Computed values

compound  symmetry  method  remark  ScF3–YF3 mixing energy (Pm-3m endmembers as reference) [meV atom⁻¹]
F6ScY  No. 225  HSE  doubtful: it includes the strain energy of another functional's geometry  -2.318